[r2SCAN+rVV10] trigonal Na2LuO2 (sodium lutetium oxide) (space group No. 164): net magnetic moment μ = 0.00 Bohr magnetons per atom